HSE06+D3(BJ) run on HfPt2S2Se4 (#12) finished: lowest optical phonon at the zone centre (negative if imaginary) = -28.39 cm⁻¹
DFT-PBEsol run on Zn2GaPN4 (#82), +2% biaxial strain in the (001) plane finished: lowest optical phonon at the zone centre (negative if imaginary) = 167.5 cm⁻¹
r2SCAN+D3(BJ) run on calcium zirconate (CaZrO3) (#148) finished: lowest optical phonon at the zone centre (negative if imaginary) = 164.2 cm⁻¹, mean electronic relative permittivity = 3.826, long-wavelength refractive index (mean over directions) = 1.956, birefringence (extraordinary less ordinary index) = -0.130; vs observed: CaZrO3 (orthorhombic perovskite, Pnma): refractive index = 2.06 (at 589 nm, greatest principal value)
DFT-PBEsol run on HfSiO4 (I41/amd) finished: lowest optical phonon at the zone centre (negative if imaginary) = 135.5 cm⁻¹, mean electronic relative permittivity = 3.998, long-wavelength refractive index (mean over directions) = 2.000, birefringence (extraordinary less ordinary index) = 0.058; vs observed: HfSiO4 (phase not stated): electronic permittivity = 3.8